DFT results

Compound, Symmetry, Case, Method, Remark, Isotropic hyperfine coupling A_iso of the ⁷³Ge nucleus [MHz], Uniaxial part (A∥ − A_iso)/2 of the Ge-73 hyperfine tensor [MHz]
α-quartz germania, "P3₁21, #152", "pair made of interstitial hydrogen and an yttrium-on-germanium substitution, charge +1, spin 1/2, about C1 symmetry, nucleus: Ge with 4 O at 1.72 to 1.79 Å, 1.79 Å from the atom with the most spin", HSE06, "a lower, rearranged state exists; the isotropic part lacks core polarization", 24.7, 0.47
aluminum nitride (AlN), -, "pair made of a germanium-on-aluminum substitution and a gallium-on-aluminum substitution, charge 0, spin 1/2, about Cs symmetry, nucleus: Ge with 4 N at 1.96 to 1.99 Å, part of the defect and with the most spin", PBEsol on HSE06 geometries, this charge is never the stable one; the isotropic part lacks core polarization, -511, -5.20
zincblende Si₀.₅Ge₀.₅, -, "pair made of a silicon vacancy defect and a tin-on-germanium substitution, an ordered alloy, charge 0, spin 1, about C3v symmetry, nucleus: Ge with 4 Si at 2.40 to 2.44 Å, 4.04 Å from the atom with the most spin, mean of 3 alike", PBEsol on HSE06 geometries, the ground state is unsure; probably depends on the cell's size; the isotropic part lacks core polarization, -2.11, -0.54
monoclinic zirconium dioxide, -, "pair made of a germanium-on-zirconium substitution and a fluorine-on-oxygen substitution, charge 0, spin 1/2, on the O site with 3 Zr at a mean 2.09 Å, about C1 symmetry, nucleus: Ge with 4 O at 1.83 to 2.23 Å, part of the defect and with the most spin", PBEsol on HSE06 geometries, this charge is never the stable one; the isotropic part lacks core polarization, -999, -11.4
diamond-cubic Ge, Fd-3m, "C on Ge's site next to a vacancy of Ge, at the measured lattice, charge -2, spin 1, about Cs symmetry, nucleus: Ge with 4 Ge at 2.44 to 2.48 Å, 3.55 Å from the atom with the most spin", r2SCAN on HSE06 geometries, the isotropic part lacks core polarization, -6.36, -1.29